DFT results

amorphous SiO2 with 4.1 OH per nm², tetrakis(dimethylamido)hafnium adsorbed on a full inhibitor layer of butyl(dimethylamino)dimethylsilane (bound by SiMe2(nBu)(NMe2) + H* → SiC6H15* + C2H7N; 2.1 per nm²), 1.45 nm² cell by rev-vdW-DF2//r2SCAN+rVV10 (remark: not checked against measurements; one patch of a glass that a learned potential made; the slab has a lower form) → molecular adsorption energy, E(surface + molecule) − E(surface) − E(molecule) -0.79 eV
TiN (100), bare, tetrakis(dimethylamido)molybdenum adsorbed on a full inhibitor layer of acetylacetone (enol) (bound by Hacac → C5H7O2* + ½ H2; 3.4 per nm²), less one molecule per cell,, in-plane cell area 1.78 nm² by rev-vdW-DF2//r2SCAN+rVV10 (remark: not checked against measurements) → molecular adsorption energy, E(surface + molecule) − E(surface) − E(molecule) -0.45 eV
bare Ru(0001), HfCl4 adsorbed on a full inhibitor layer of 1,2,4-triazole (bound by triazole → C2H3N3*; 3.8 per nm²), 1.57 nm² cell by r2SCAN+rVV10 (remark: not checked against measurements) → molecular adsorption energy, E(surface + molecule) − E(surface) − E(molecule) -2.68 eV
amorphous Si₃N₄ surface with 4.3 NH₂ nm⁻² and 4.3 NH nm⁻², pivalic acid adsorbed, in-plane cell area 1.16 nm² by HSE06-D3(BJ)//r2SCAN+rVV10 (remark: not checked against measurements; one patch of a glass that a learned potential made; the slab has a lower form) → molecular adsorption energy, E(surface + molecule) − E(surface) − E(molecule) -1.09 eV